Simulation summary

r2SCAN+U run on ScV2O6 (space group Cm), temperature: 100 (remark: without scattering by spins) finished: lattice thermal conductivity along the most conductive direction at 100 K (BTE, r2SCAN+U) = 11.38 W m⁻¹ K⁻¹, κl,avg (100 K, isotopically pure, BTE, r²SCAN+U) = 8.30 W m⁻¹ K⁻¹, lattice thermal conductivity along the a axis at 100 K from the Boltzmann transport equation with r2SCAN+U = 7.25 W m⁻¹ K⁻¹, lattice thermal conductivity along the b axis at 100 K (BTE, r2SCAN+U) = 9.25 W m⁻¹ K⁻¹, r²SCAN+U Boltzmann transport lattice thermal conductivity κ_lat along [001] at 100 K = 9.55 W m⁻¹ K⁻¹
r2SCAN+U run on mullite-type Mn2YO5, temperature: 100 (remark: without scattering by spins) finished: lattice thermal conductivity along the most conductive direction at 100 K (BTE, r2SCAN+U) = 73.69 W m⁻¹ K⁻¹, κl,avg (100 K, isotopically pure, BTE, r²SCAN+U) = 59.41 W m⁻¹ K⁻¹, lattice thermal conductivity along the a axis at 100 K from the Boltzmann transport equation with r2SCAN+U = 42.37 W m⁻¹ K⁻¹, lattice thermal conductivity along the b axis at 100 K (BTE, r2SCAN+U) = 61.54 W m⁻¹ K⁻¹, r²SCAN+U Boltzmann transport lattice thermal conductivity κ_lat along [001] at 100 K = 73.69 W m⁻¹ K⁻¹